{"formula": "C18H14O2Se2", "sg": "P-1", "xc": "HSE06+D3", "remark": "doubtful", "effective mass of electrons [mₑ]": 1.25}
{"formula": "Lu₅HfN₆ (lutetium hafnium nitride)", "sg": "C2/m", "xc": "PET-OMat-S (machine-learned potential)", "lowest optical phonon frequency at Γ (imaginary shown as negative) [cm^-1]": 108.9}
{"formula": "Ag₄PbGeSe₂Te₄", "sg": "Cm", "xc": "PBEsol", "D(E) averaged from about 0.4 eV below to about 0.4 eV above EF [states/eV per atom]": 0.441}
{"formula": "K5AuP2", "sg": "R-3m", "xc": "MACE-MPA-0 (machine-learned potential)", "bulk modulus [GPa]": 21}
{"formula": "Co2PtMn", "sg": "Pmmm", "xc": "PBEsol", "remark": "not the ground state", "D(E) averaged from about 0.2 eV below to about 0.2 eV above EF [states/eV per atom]": 1.593, "average band velocity magnitude at EF [10⁵ m/s]": 2.154, "spin polarization near the Fermi level [%]": 3.46, "highest spin magnetic moment among all atomic sites [μ_B]": 1.467, "local orbital moment on the most magnetic species [μ_B]": 0.001}
{"formula": "Ga₂SeS", "case": "freestanding sheet", "xc": "PBEsol", "hole eff. mass (directional harmonic avg.) [mₑ]": 3.158}
{"formula": "Mn₂NiSi (manganese nickel silicide)", "sg": "I4/mmm", "xc": "vdW-DF", "net magnetic moment μ [μB/atom]": 0.77}
{"formula": "CCrMo", "sg": "P3m1", "xc": "r²SCAN", "ρ [g cm⁻³]": 7.920, "average nearest-neighbor distance [Å]": 2.030, "unit-cell edge length a [Å]": 2.948, "lattice constant c [Å]": 13.37, "average nearest-neighbor distance at the 3-coordinate Cr site [Å]": 1.976}
{"formula": "spinel nickel germanate", "case": "P = 7.5 GPa", "xc": "r²SCAN", "remark": "doubtful: two programs disagree under PBEsol", "index of refraction at 193 nm": 1.813}
{"formula": "Mg₄Zn₄S₇Se", "sg": "P3m1", "xc": "MACE-MPA-0 (machine-learned potential)", "volume per atom [Å3/atom]": 22.2}
{"formula": "Ni-Cu-In compound Ni₃CuIn₂", "sg": "P3m1", "xc": "optB88-vdW", "D(E) averaged from about 0.2 eV below to about 0.2 eV above EF [states/eV per atom]": 0.871}
{"formula": "Ta-W-Ag compound TaW₂Ag", "sg": "Fm-3m", "xc": "PET-MAD-S 1.6 (machine-learned potential)", "lowest optical phonon frequency at Γ (imaginary shown as negative) [cm^-1]": 88.77}
{"formula": "C₆H₃F₅O₃Se", "sg": "P-1", "case": "P = 0.5 GPa", "xc": "optPBE-vdW", "volume per atom [Å3/atom]": 11.2}
{"formula": "CeNiSi", "sg": "P63/mmc", "xc": "r²SCAN", "volume per atom [Å3/atom]": 18.6}
{"formula": "2H-WSSe", "sg": "P63mc", "xc": "r2SCAN+rVV10", "ρ [g cm⁻³]": 8.508, "average nearest-neighbor distance [Å]": 2.461, "unit-cell edge length a [Å]": 3.256, "lattice constant c [Å]": 12.54, "average nearest-neighbor distance at the 6-coordinate W site [Å]": 2.485}
{"formula": "Ba₃Nb₂TiO₉ (barium niobium titanium oxide)", "sg": "P-3m1", "xc": "PBEsol+DMFT", "largest paramagnetic-state d-shell local moment at long times [μ_B]": 0.188, "largest instantaneous d-shell moment m_inst [μ_B]": 1.457, "m*/m_band": 1.243}
{"formula": "Ag-Co-Ni-Ga compound AgCo₄NiGa₂", "sg": "R-3m", "xc": "SevenNet-l3i5 (machine-learned potential)", "volume per atom [Å3/atom]": 12.5}
{"formula": "Zr-Ti-Pd compound Zr₃TiPd₁₂", "sg": "P-3m1", "xc": "HSE03", "calculated Eg [eV]": 0.00}
{"formula": "Ga₅As₂Sb₃", "sg": "I-4m2", "case": "[110] axis strained uniaxially by +2.4%", "xc": "GW (G0W0@r2SCAN)", "calculated direct gap Eg,dir [eV]": 0.807}
{"formula": "Mn-Pt compound MnPt₇", "sg": "Cmmm", "case": "ε_biax = +1.5% in the (001) plane", "xc": "PBEsol", "unit-cell edge length a [Å]": 5.561, "b lattice parameter [Å]": 11.25, "lattice constant c [Å]": 3.817, "ρ [g cm⁻³]": 19.76, "average nearest-neighbor distance [Å]": 2.725, "shortest Pt–neighbor distance in the first coordination shell [Å]": 2.722}
{"formula": "Sn₂GePb", "sg": "I-42d", "case": "[001] axis strained uniaxially by -0.75%", "xc": "SevenNet-0 (machine-learned potential)", "volume per atom [Å3/atom]": 35.6}
{"formula": "SrCaY4O8", "sg": "F-43m", "case": "-0.8% biaxial strain in the (001) plane", "xc": "r²SCAN", "remark": "doubtful", "hole eff. mass (directional harmonic avg.) [mₑ]": 1.589}
{"formula": "PtSSe", "sg": "P63mc", "xc": "LAK", "remark": "doubtful: it includes the strain energy of another functional's geometry", "ΔEf [eV atom⁻¹]": -0.44}
{"formula": "SbSBr", "sg": "P3m1", "xc": "HSE06+D3", "ρ [g cm⁻³]": 4.511, "average nearest-neighbor distance [Å]": 2.755, "unit-cell edge length a [Å]": 3.934, "lattice constant c [Å]": 6.419, "average nearest-neighbor distance at the 3-coordinate S site [Å]": 2.648, "observed": "SbSBr (Pnma): density = 4.94 g/cm³ (298 K, X-ray)"}
{"formula": "ScGe₃BiTe₆", "sg": "R3m", "case": "P = 6 GPa", "xc": "LDA", "volume per atom [Å3/atom]": 25.5}
{"formula": "GaAl₅P₄Sb₂", "sg": "Cm", "xc": "r²SCAN", "average nearest-neighbor distance at the 4-coordinate Sb site [Å]": 2.600}
{"formula": "Al₂S₂Se", "sg": "I4₁md", "xc": "PBEsol", "unit-cell edge length a [Å]": 6.807, "lattice constant c [Å]": 10.33, "ρ [g cm⁻³]": 2.734, "average nearest-neighbor distance [Å]": 2.288}
{"formula": "calcio-olivine (dicalcium silicate)", "xc": "PBEsol", "effective mass of electrons [mₑ]": 0.54}
{"formula": "ZnHgV₂O₇ (zinc mercury vanadium oxide)", "sg": "C2", "case": "ordered, space group C2, 33% unlike pairs", "xc": "PET-MAD-S 1.6 (machine-learned potential)", "volume per atom [Å3/atom]": 13.5}
{"formula": "Cu2AgAsSeS3", "sg": "Cm", "xc": "PBEsol", "remark": "doubtful", "reflectance at 589 nm [%]": 32.43, "extinction coefficient k at 589 nm": 0.925}
{"formula": "tin disulfide", "sg": "R-3m", "case": "[1-100] axis strained uniaxially by -2.4%", "xc": "LDA", "volume per atom [Å3/atom]": 22.1}
{"formula": "Ga₂SnTe (gallium tin telluride)", "sg": "I-42d", "case": "[100] axis strained uniaxially by +3%", "xc": "HSE06", "calculated direct gap Eg,dir [eV]": 0.462}